Simulation summary

- orthorhombic cadmium diphosphide: the study of doping limits (r²SCAN+rVV10, against HSE06's band edges) VBM-referenced Fermi energy at the hole-doping limit -0.30 eV, n-type doping limit below the CBM -0.05 eV